Calculated properties

[DFT-r2SCAN] trigonal InGaAl2Se6 (P-3m1, No. 164) (remark: doubtful: it includes the strain energy of another functional's geometry): formation energy = -0.66 eV/atom
[RPBE] tetragonal CdCoO2 (P4/mmm, No. 123) (remark: not the ground state; doubtful: it includes the strain energy of another functional's geometry): formation energy = -0.48 eV/atom
[DFT-PBE] trigonal PbZn5S6 (P3m1, No. 156): formation energy = -0.73 eV/atom
[DFT-PBEsol] tetragonal AgCuAl2 (P4mm, No. 99), -3% uniaxial strain along [100]: volume = 14.7 Å³/atom